compound; case; functional; remark; result
bare Rh(111) substrate; ordered monolayer of the alkyne C10H18 (R-C≡CH → RCC* + ½ H2, R = octyl); BEEF-vdW on rev-vdW-DF2 geometries; "not checked against measurements; a small difference, which magnifies errors"; "differential reaction energy per molecule from 4.02 to 4.60 molecules/nm² (negative = favorable) -1.8 eV; differential reaction energy per molecule from 4.60 to 5.36 molecules/nm² (negative = favorable) -2.2 eV"
pristine NiAl(110); ordered monolayer of the carboxylic acid C13H26O2 (R-COOH → RCOO* + ½ H2, R = dodecyl); r2SCAN+rVV10 on rev-vdW-DF2 geometries; "not checked against measurements; a small difference, which magnifies errors"; differential reaction energy per molecule from 3.46 to 4.33 molecules/nm² (negative = favorable) -2.6 eV
hydroxylated α-Al2O3(0001), with 15.3 bridging OH per nm²; ordered monolayer of the aminosilane C16H34F3NSi (O-H* + R-SiMe2(NMe2) → O-SiMe2R* + HNMe2, R = 12,12,12-trifluorododecyl); r2SCAN+rVV10 on rev-vdW-DF2 geometries; "not checked against measurements; a small difference, which magnifies errors"; "differential reaction energy per molecule from 2.04 to 2.56 molecules/nm² (negative = favorable) -1.2 eV; differential reaction energy per molecule from 2.56 to 3.41 molecules/nm² (negative = favorable) 2.3 eV"
bare anatase TiO2(101); ordered monolayer of the thiol C11H25NS (R-SH → RS* + H*, R = 11-aminoundecyl, H* on a surface anion); r2SCAN+rVV10 on rev-vdW-DF2 geometries; "not checked against measurements; a small difference, which magnifies errors; at one density or more, protons moved, so the layer isn't quite the equation's product"; "differential reaction energy per molecule from 2.58 to 3.45 molecules/nm² (negative = favorable) -1.5 eV; differential reaction energy per molecule from 3.45 to 5.17 molecules/nm² (negative = favorable) -2.1 eV"
pristine MgO(100); ordered monolayer of the amine C6H7N (R-NH2 → RNH2*, R = phenyl); optB88-vdW on rev-vdW-DF2 geometries; "not checked against measurements; a small difference, which magnifies errors"; differential reaction energy per molecule from 3.25 to 3.79 molecules/nm² (negative = favorable) -0.9 eV